Computed values

r²SCAN predicts that Cs1 Li1 O5 Si2 (P2_1) has a me* of 0.48 m_e. r²SCAN+rVV10 gives C12H14N2O8S2 (P2_1/c) a me* of 5.40 m_e. r²SCAN gives 12H-Na2Ba6Ru2V2O17 a me* of 6.00 m_e. r²SCAN+rVV10 predicts that K1 Pb1 Se2 Tl1 (C2/m) has a me* of 0.44 m_e.